monoclinic divanadium pentoxide (V2O5) [C2/m]; PBE+D3(BJ); relative energy vs. the Pmmn polymorph 161.3 meV/atom
Ta2O5 [Pbam]; optB88-vdW (remark: doubtful: it includes the strain energy of another functional's geometry); relative energy vs. the Pmmn polymorph 116.5 meV/atom
cubic cupric telluride (CuTe) [Fm-3m]; LDA (remark: doubtful: it includes the strain energy of another functional's geometry); relative energy vs. the Pmmn polymorph 62.41 meV/atom
tetragonal hafnium zirconate (HfZrO4) [I4_1/a]; PBE; relative energy vs. the Pmmn polymorph -0.65 meV/atom